Calculated properties

compound & space group & system & functional & remark & result \\
\hline
cobalt(II) tellurite & Pnma, No. 62 & (001) surface, t_film = 5.3 Å & r2SCAN+rVV10 & not the ground state & magnetic moment 0.60 μB/atom \\
Al₆GaAg₂ & C2/m, No. 12 & (100) surface, t_film = 16.9 Å & HSE & - & computed band gap 0.00 eV \\
L12 PdCu3 & Pm-3m & Ta substituting for Pd, 1 in 8 & SCAN+rVV10 & doubtful: it includes the strain energy of another functional's geometry & energy of substitution 1.41 eV \\
TiBi₂CaO₆ & R3, No. 146 & Hf-on-Bi substitution (3-fold site), on 1 of 6 sublattice sites & GGA-PBEsol & doubtful: two programs disagree under PBEsol & energy of substitution -4.87 eV \\
ZrAuGa & P-6m2 & (11-20) surface, 4.3 Å film & r²SCAN & - & DOS within ~0.2 eV of E_F 1.209 states/eV per atom \\
CaScCu2Ga2 & P-3m1 & (11-20) surface, 6.4 Å film & r²SCAN & - & E_surf 1.50 J m-2 \\
Pt₂Ta & I4/mmm, No. 139 & (001) surface, t_film = 4.2 Å & HSEsol & doubtful: it includes the strain energy of another functional's geometry & E_surf 2.93 J m-2 \\
RuPb2 & I4/mcm & - & BLYP & - & average volume per atom 24.7 Å³/atom \\
SrAg2InGa & Imm2 & - & PET-OMat-S (machine-learned potential) & without LO-TO splitting & top zone-centre optical mode 174 cm^-1 \\
Y₆Si₂SbTe₃ & P1̄, No. 2 & neutral antisite Sb on the Te sublattice (site 1 of 2), pure-element reservoirs, 36-atom supercell & DFT-LDA & doubtful: it includes the strain energy of another functional's geometry & E_form 0.72 eV \\
NbSe₂I₂ & - & freestanding sheet & r²SCAN & - & a-axis length 7.251 angstrom; cell parameter along the b axis 12.12 angstrom; geometric thickness (center to center of the outermost atoms) 4.370 angstrom \\
Cu₇Pd₃ & P1̄, No. 2 & Zn-on-Pd substitution (next to 12 Cu), on 1 of 9 sublattice sites & HSE & doubtful: it includes the strain energy of another functional's geometry & energy of substitution 0.23 eV \\
MnCo4Al5 & P4/mmm & (101) surface, 11.1 Å film & r²SCAN & doubtful & electron work function 4.14 eV \\
Mg2CuNiGe2 & Ibam & - & r²SCAN & - & computed band gap 0.00 eV \\
LiNbO3-type zinc metatitanate & R3c, No. 161 & Mo-on-Ti substitution, on 1 of 8 sublattice sites & r²SCAN & - & a-axis length 5.106 angstrom; cell parameter along the c axis 13.79 angstrom; average bond length at the dopant site (3 nearest neighbors) 1.985 angstrom; ΔV/V (per-atom volumes) 0.745 % \\
Al₃In₃PAs₅ & P1, No. 1 & Sn-on-P substitution, on 1 of 4 sublattice sites & HSE & - & computed largest gap near E_F 1.256 eV; computed occupied-unoccupied gap 0.000 eV \\
Tl₂Na₃Br₅ & C2/m, No. 12 & (100) surface, t_film = 18.9 Å & mBEEF & - & ionization potential (IP) 6.63 eV \\
ordered Cd₀.₆Zn₀.₄S & C2, No. 5 & (100) surface, t_film = 13.4 Å & HISS & - & ionization potential (IP) 7.07 eV \\
NiAs-type IrSb & - & Cu-on-Ir substitution, on 1 of 24 sublattice sites & PET-OMat-S (machine-learned potential) & - & energy of substitution 0.10 eV \\
Pb6SnS7 & R-3 & As substituting for S (next to 6 Pb), 1 in 28 & optB86b-vdW & - & computed occupied-unoccupied gap 0.000 eV \\
Mo3RuCo2Si3 & P3m1 & Ga substituting for Si (next to 3 Co, 3 Mo, 1 Ru and 3 Si), 1 in 12 & HSE & doubtful: the cells may differ in a second way, such as a distortion that only some of them made, so their differences needn't come from the stated change & DOS within ~0.4 eV of E_F 0.315 states/eV per atom \\
Ca2IrPt3Al4 & P-4m2 & neutral Al vacancy (site 1 of 3), 30-atom cell, from the pure elements & PET-OMAD-S (machine-learned potential) & - & E_form 2.38 eV \\
Rh₅Mo₃ & Amm2, No. 38 & - & r²SCAN & - & a-axis length 4.371 angstrom; cell parameter along the b axis 5.453 angstrom; cell parameter along the c axis 9.560 angstrom \\
GaNb₃C & Cmcm, No. 63 & - & PBEsol+DMFT & - & computed band gap 0.00 eV \\
diindium selenide & P3̄m1, No. 164 & (112̄0) surface, t_film = 8.1 Å & HSE & doubtful & computed band gap 0.40 eV \\
GaLiSi & F4̄3m, No. 216 & Al-on-Ga substitution, on 1 of 16 sublattice sites & revPBE0 & - & computed largest gap near E_F 1.221 eV; computed occupied-unoccupied gap 1.221 eV \\
Ni₉Fe₂Ta & P4/mmm, No. 123 & neutral Ni vacancy (site 1 of 4), 48-site supercell & r²SCAN & - & DOS within ~0.4 eV of E_F 0.580 states/eV per atom; spin polarization P close to the Fermi level -48.63 %; total magnetic moment per cell 41.14 Bohr magnetons; maximum spin magnetic moment on a single atom 3.306 Bohr magnetons \\
In₂PdLa₃Mg₃ & P6̄2m, No. 189 & (101̄0) surface, t_film = 19.8 Å & BEEF-vdW & - & electron work function 3.19 eV \\
Al₈Mn₄Sc & C2/m, No. 12 & Tl-on-Al substitution (12-fold site), on 1 of 16 sublattice sites & r²SCAN & - & a-axis length 9.961 angstrom; cell parameter along the b axis 8.779 angstrom; cell parameter along the c axis 4.881 angstrom; average bond length at the dopant site (12 nearest neighbors) 2.793 angstrom; ΔV/V (per-atom volumes) 2.375 % \\
Ba₂SiGeTe₆ & P1, No. 1 & - & PET-OMAD-S (machine-learned potential) & - & isotropic shear modulus μ (Hill approximation) 7.35 GPa; Hill-averaged Young's modulus 19.04 GPa; highest Γ-point phonon frequency of the simulation cell 359.1 cm^-1; BaSiTe₃–BaGeTe₃ mixing energy (P1̄ endmembers as reference) 1.620 meV per atom; isotropic Poisson ratio (VRH) 0.296; longitudinal sound velocity v_l (polycrystalline) 2.172 km/s \\
Cu₂Pt₇Ba₃ & R3̄m, No. 166 & neutral Ba vacancy (20-fold site), 36-site supercell & vdW-DF2 & - & DOS within ~0.4 eV of E_F 0.456 states/eV per atom \\
ScS₃ & P2₁/m, No. 11 & - & r2SCAN+D3(BJ) & doubtful & DOS within ~0.4 eV of E_F 0.165 states/eV per atom \\